Within r2SCAN+rVV10+SOC, Sr₃Ga₂SnSi [Imm2] is found to have a density of states N(E) averaged over approximately E_F ± 0.2 eV of 0.277 states/eV per atom.

Within r2SCAN+SOC, Cu₃AsS₄ [P4̄3m] (+3% biaxial strain parallel to (111)) is found to have a density of states N(E) averaged over approximately E_F ± 0.2 eV of 0.368 states/eV per atom, an energy difference ΔE with respect to the unstrained lattice of 14.13 meV/atom and a mean in-plane stress (negative in compression) of 3.842 GPa.

Within r2SCAN, BaNiZnH₆ [P6̄m2] is found to have a density of states N(E) averaged over approximately E_F ± 0.2 eV of 0.097 states/eV per atom.

Within r2SCAN, KRhF₆ [R3̄] is found to have a density of states N(E) averaged over approximately E_F ± 0.2 eV of 0.714 states/eV per atom, a spin polarization around the Fermi energy of -100 % and a largest on-site spin moment of 1.107 μB.

Within HSE06, RuAuZnSn [F4̄3m] is found to have a density of states N(E) averaged over approximately E_F ± 0.2 eV of 0.613 states/eV per atom and an avg. Fermi velocity v_F of 5.531 10⁵ m/s.

NiCuSn₄ [P4/mmm] (shear strain of +3.6% between the [110] and [001] directions) was studied in TM, where its density of states N(E) averaged over approximately E_F ± 0.2 eV equals 0.383 states/eV per atom and its shear stress σ_s equals 0.711 GPa.

Within optB86b-vdW, Sn [C2/m] is found to have a density of states N(E) averaged over approximately E_F ± 0.2 eV of 0.075 states/eV per atom.

Within HSE06, Cu₂Al₃ [P3̄m1] (under uniaxial strain of -1% in the [112̄0] direction) is found to have a density of states N(E) averaged over approximately E_F ± 0.2 eV of 0.204 states/eV per atom, an energy difference ΔE with respect to the unstrained lattice of 0.600 meV/atom and a stress along the uniaxial loading direction (positive for tension) of -1.095 GPa.